Calculations on an Al atom (bonded to 2 C and Cl, and to 2 Ni of the surface) of intact adsorbed AlMe2Cl on bare NiSi(010), in the setting Pnma, whose b is the shortest axis (coverage 0.89 per nm²) with r2SCAN+rVV10 (remark: the thin slab distorts; the surface is metastable, as it has a lower form; at best metastable, as a reacted form is lower) yield a shortest bond length Al-C of 1.94 Å, a longest bond length Al-C of 2.04 Å, a bond length Al-Cl of 2.46 Å, a shortest bond length Al-Ni (to the surface) of 2.43 Å, a longest bond length Al-Ni (to the surface) of 2.44 Å and a height above the adsorbate-free surface's top heavy atom of 2.1 Å.
With r2SCAN+rVV10, we obtain for an Al atom (bonded to 3 C, and to O of the surface) of intact adsorbed AlMe3 on hydroxylated α-Al$_{2}$O$_{3}$(0001) slab carrying 15.3 bridging OH groups per square nanometer of surface (coverage 0.73 per nm²) a shortest bond length Al-C of 1.99 Å, a longest bond length Al-C of 2.00 Å, a bond length Al-O (to the surface) of 1.93 Å and a height above the adsorbate-free surface's top heavy atom of 2.1 Å.
Calculations on an Al atom (in C2H6Al; bonded to 2 C, and to 3 Ru of the surface) of the adsorbed product of the step AlMe3 → AlMe2* + Me* on uncovered (0001) face of ruthenium (coverage 0.99 per nm²) with r2SCAN+rVV10 (remark: the product may have lower forms) yield a shortest bond length Al-C of 1.95 Å, a longest bond length Al-C of 2.21 Å, a shortest bond length Al-Ru (to the surface) of 2.48 Å, a longest bond length Al-Ru (to the surface) of 2.61 Å and a height above the adsorbate-free surface's top heavy atom of 2.0 Å.
Calculations on an Al atom (bonded to 3 C, and to Si and 2 Ti of the surface) of intact adsorbed AlMe3 on bare C54-TiSi2(001) (coverage 0.64 per nm²) with r2SCAN+rVV10 (remark: the thin slab distorts; the surface is metastable, as it has a lower form; a bond of the surface opens) yield a shortest bond length Al-C of 2.08 Å, a longest bond length Al-C of 2.12 Å, a bond length Al-Si (to the surface) of 2.58 Å, a shortest bond length Al-Ti (to the surface) of 2.93 Å, a longest bond length Al-Ti (to the surface) of 3.00 Å and a height above the adsorbate-free surface's top heavy atom of 1.4 Å.
Calculations on an Al atom (bonded to 3 C, and to O of the surface) of intact adsorbed AlEt3 on clean monoclinic HfO$_{2}$(-111) slab (coverage 0.76 per nm²) with r2SCAN+rVV10 yield a shortest bond length Al-C of 1.98 Å, a longest bond length Al-C of 2.11 Å, a bond length Al-O (to the surface) of 1.78 Å and a height above the adsorbate-free surface's top heavy atom of 1.7 Å.